Compound & Symmetry & Case & Functional & Remark & γ$_{surf}$ [J m-2] & measured \\
\hline
InAs & P42/mnm & (001) surface, 4.3 Å film & HSE & - & 0.4 & InAs (F-43m): surface energy = 0.43 J/m² (single crystal, (110) face, indentation) \\
RhCo$_{4}$ & R-3m, rhombohedral & (10-11)-oriented surface, film thickness 6.6 Å & PET-OMat-S (machine-learned potential) & - & 2.4 & - \\
Y$_{4}$ScCu$_{5}$ & P4/mmm, tetragonal & (101)-oriented surface, film thickness 13.3 Å & r²SCAN & - & 1.5 & - \\
LaCrSe$_{3}$ & Pnma, orthorhombic & (010)-oriented surface, film thickness 5.9 Å & r²SCAN & doubtful: it includes the strain energy of another functional's geometry & 0.9 & - \\
ordered Mg$_{0.4}$Cd$_{0.6}$S & I-4m2, tetragonal & (100)-oriented surface, film thickness 6.1 Å & GGA-PBEsol & - & 0.5 & - \\
low-temperature orthorhombic NaCN & Pmmn & (001) surface, 4.9 Å film & HSE & - & 0.4 & - \\
FePt2 & P63/mmc & (10-10) surface, 14.9 Å film & HSEsol & doubtful: it includes the strain energy of another functional's geometry & 2.0 & - \\
CaAuAgIn & F-43m, cubic & (110)-oriented surface, film thickness 9.8 Å & SG4 & - & 0.8 & - \\
Fe$_{4}$Co$_{3}$PtNi$_{2}$ & P4mm, tetragonal & (110)-oriented surface, film thickness 6.0 Å & r²SCAN & - & 2.2 & - \\
Pt$_{7}$Ni$_{2}$ & P-31m, trigonal & (11-20)-oriented surface, film thickness 9.4 Å & HSE & doubtful: it includes the strain energy of another functional's geometry & 1.9 & - \\
Fe$_{3}$Pt$_{2}$Ni & C2/m, monoclinic & (100)-oriented surface, film thickness 6.4 Å & HSE & doubtful: it includes the strain energy of another functional's geometry & 1.3 & - \\
Pd4Au5 & I4/mmm & (100) surface, 12.8 Å film & HSE03 & doubtful: it includes the strain energy of another functional's geometry & 1.4 & - \\
TaPd$_{3}$ & P6$_{3}$/mmc, hexagonal & (10-10)-oriented surface, film thickness 14.2 Å & SevenNet-l3i5 (machine-learned potential) & - & 1.1 & - \\
NbMoO$_{4}$ & I-4m2, tetragonal & (100)-oriented surface, film thickness 7.9 Å & GGA-PBEsol & - & 1.3 & - \\
MgLa$_{2}$ & Cmcm, orthorhombic & (100)-oriented surface, film thickness 5.7 Å & HSE12s & doubtful: it includes the strain energy of another functional's geometry & 0.8 & - \\
LuAu4 & I4/m & (100) surface, 9.9 Å film & r²SCAN & - & 1.4 & - \\
Y$_{5}$CN$_{4}$ & R-3m, rhombohedral & (11-20)-oriented surface, film thickness 3.4 Å & r²SCAN & - & 1.7 & - \\
Sc$_{2}$AuAl$_{3}$ & P6$_{3}$/mmc, hexagonal & (10-10)-oriented surface, film thickness 4.6 Å & GGA-PBEsol & - & 1.5 & - \\
Ti$_{4}$C$_{2}$AsP & P-6m2, hexagonal & (11-20)-oriented surface, film thickness 6.3 Å & r²SCAN & - & 2.2 & - \\
GdPdSb & P63mc & (10-10) surface, 15.8 Å film & r²SCAN & - & 1.2 & - \\
ZrTiMo$_{2}$C$_{4}$ & C2/m, monoclinic & (010)-oriented surface, film thickness 4.6 Å & LDA & doubtful: it includes the strain energy of another functional's geometry & 3.4 & - \\
Co$_{3}$PdNi$_{2}$ & P-6m2, hexagonal & (11-20)-oriented surface, film thickness 6.3 Å & r²SCAN & - & 2.1 & - \\
Sr5N2S2 & C2/m & (100) surface, 11.3 Å film & HSE & - & 0.4 & - \\
Ta$_{5}$Mo$_{4}$ & I4/mmm, tetragonal & (100)-oriented surface, film thickness 19.3 Å & PET-OMat-S (machine-learned potential) & - & 3.3 & - \\
Sc$_{4}$CoPd$_{2}$Zn & R-3m, rhombohedral & (10-10)-oriented surface, film thickness 6.6 Å & AM05 & doubtful: it includes the strain energy of another functional's geometry & 1.7 & - \\
BaCa2Zn2Ga2 & R-3m & (11-20) surface, 4.5 Å film & r²SCAN & - & 0.7 & - \\
Ni$_{3}$P & Cmcm, orthorhombic & (001)-oriented surface, film thickness 6.6 Å & OFR2 & doubtful: it includes the strain energy of another functional's geometry & 2.1 & - \\
K$_{2}$NaZnF$_{6}$ & Fm-3m, cubic & (110)-oriented surface, film thickness 5.9 Å & LDA & - & 0.6 & - \\
ZrRh$_{5}$Al$_{4}$ & P4/mmm, tetragonal & (101)-oriented surface, film thickness 8.7 Å & vdW-DF3-opt1 & doubtful: it includes the strain energy of another functional's geometry & 2.7 & - \\
Nb$_{2}$O$_{2}$F$_{3}$ & C2/c, monoclinic & (001)-oriented surface, film thickness 8.1 Å & r²SCAN & - & 1.1 & - \\
Ba$_{2}$Se$_{3}$ & P-1, triclinic & (001)-oriented surface, film thickness 13.0 Å & LDA & doubtful: it includes the strain energy of another functional's geometry & 0.4 & - \\
CrB-type ZrSi & - & (100)-oriented surface, film thickness 7.5 Å & r²SCAN & - & 2.4 & - \\